DFT results

With PBE+U, we obtain for Sr2CuSbO6 (Fm-3m) a net magnetization of 0.00 Bohr magnetons per atom.

With DFT (PBE), we obtain for MgFeO3 (R-3) a net magnetization of 0.40 Bohr magnetons per atom.

With PBE+U, we obtain for RbFeHfF7 (Cmcm) a net magnetization of 0.40 Bohr magnetons per atom.

With DFT (PBEsol), we obtain for BaSrRuTiO6 (P4/nmm) a net magnetization of 0.06 Bohr magnetons per atom.

Calculations on LaMnF7 (P21) with PBE+U yield a net magnetization of 0.33 Bohr magnetons per atom.

Calculations on MgCr4Te8 (R-3m) with r2SCAN meta-GGA yield a net magnetization of 0.85 Bohr magnetons per atom.

With HSE06 hybrid DFT, we obtain for orthorhombic FeSe (Cmme) (+1.5% biaxial strain in the (001) plane, other dimensions held) a net magnetization of 0.00 Bohr magnetons per atom.

With r2SCAN meta-GGA, we obtain for BiNi6PO12 (F-43m) a net magnetization of 0.50 Bohr magnetons per atom.